We ran PET-OMAD-S (machine-learned potential) on AlGaPN (I-4m2) (remark: doubtful: the cell and its end members may not have kept one structure) and found that its energy of mixing ΔE_mix (reference states: Ga2PN and Al2PN, both in space group P4/mmm) is 6.647 meV per atom.
We ran r2SCAN on Al3GaP2N2 (I4/mmm) (remark: doubtful: the cell and its end members may not have kept one structure) and found that its energy of mixing ΔE_mix (reference states: Ga2PN and Al2PN, both in space group P4/mmm) is -4.969 meV per atom.